Simulation summary

- SiH₄ adsorbed on Ge(100)-(2×1) with one OH and one H per dimer, all OH on the same side of the row, coverage 0.78 per nm², intact: r2SCAN+rVV10 shortest nonbonded distance from adsorbate Si to surface O 2.93 Å, largest change in Si-H bond length on adsorption 0.005 Å
- trisilylamine adsorbed on 4H-SiC(0001), with one OH on each top Si atom, coverage 1.02 per nm², intact: r2SCAN+rVV10 (remark: an idealized termination) shortest nonbonded distance from adsorbate Si to surface O 3.22 Å
- SiH3(NMe2) adsorbed on bare α-MoO3(010), coverage 0.77 per nm², intact: r2SCAN+rVV10 (remark: the gap nearly closes, so it's sensitive to the cell and method; at best metastable, as a reacted form is lower in r2SCAN+rVV10) shortest nonbonded distance from adsorbate Si to surface O 3.05 Å, largest change in Si-N bond length on adsorption 0.022 Å, largest change in Si-H bond length on adsorption -0.019 Å
- SiH₄ on GaAs(110) where each outermost Ga holds one OH and each outermost As holds one H, coverage 0.74 per nm², intact: r2SCAN+rVV10 (remark: the surface is metastable, as it has a lower form) shortest nonbonded distance from adsorbate Si to surface O 3.00 Å, largest change in Si-H bond length on adsorption 0.006 Å
- SiH3Me adsorbed on hydroxylated α-Al2O3(0001), with 15.3 bridging OH per nm², coverage 0.73 per nm², intact: r2SCAN+rVV10 shortest nonbonded distance from adsorbate Si to surface O 3.19 Å, largest change in Si-H bond length on adsorption 0.004 Å, largest change in Si-C bond length on adsorption -0.003 Å, largest change in C-H bond length on adsorption 0.002 Å
- Si5H12 adsorbed on α-cristobalite SiO2(101) with 4.9 single silanols per nm², coverage 0.61 per nm², intact: r2SCAN+rVV10 shortest nonbonded distance from adsorbate Si to surface O 3.36 Å